crystal & case & functional & remark & isotropic hyperfine constant a$_{iso}$ of ¹³⁹La [MHz] & anisotropic ¹³⁹La hyperfine coupling constant b (A∥ = a + 2b) [MHz] \\
\hline
hexagonal lanthanum oxide & Zr$_{La}$-Hf$_{La}$ pair, charge +1, spin 1/2, about Cs symmetry, nucleus: La with 7 O at 2.38 to 2.89 Å, 3.49 Å from the atom with the most spin, mean of 2 alike & r2SCAN on HSE06 geometries & this charge is never the stable one; the isotropic part lacks core polarization & 26.0 & 5.71 \\